Simulation summary

When Na substituting for Si in zinc-blende SiGe (F-43m) (1 in 27) is calculated with r²SCAN+rVV10, the largest spin moment on one atom is 0.151 μB.
We ran DFT-HSE06 on the (11-20) surface of BaPd2Ga (R-3m) (8.8 Å film) and found that its calculated band gap is 0.00 eV.